First-principles data

formula, symmetry, functional, net moment [μB per atom]
tetragonal Ti2MoHg, P4/mmm, r2SCAN+rVV10, 0.00
orthorhombic Li2MgCl4, Cmmm, r2SCAN+rVV10, 0.00
tetragonal La3O4Cl, P4/mmm, DFT (r2SCAN), 0.00
orthorhombic AlTi15O32, Cmmm, DFT (r2SCAN), 0.00